Q: What does r²SCAN give for MoCu₂Ru₂Ni₃ (space group Pmm2)?
A: The bulk modulus K is 233 GPa.